DFT results

At the r2SCAN level, a Ga atom (bonded to 4 O; 3.56 Å from the defect) at interstitial H (charge -1; as a hydroxyl; nearest metals Zn at 2.5 Å, Zn at 2.5 Å, Zn at 3.2 Å, Ga at 3.6 Å and In at 3.6 Å) in a-InGaZnO4 at a low density of 4.75 g/cm³ (remark: not checked against measurements; a learned potential made the glass; metals trap two of the electrons, and in HSE06 such forms are almost never as stable as charge +1; without the cell's charged background, about 0.2 eV higher per unit of positive charge; with the core hole its sign may differ) shows an initial-state Ga 1s core-level binding energy shift relative to the Ga average in the defect-free film of -0.41 eV and an initial-state contribution to the Ga 1s binding energy shift, referenced to the same atom with no defect present of -0.12 eV.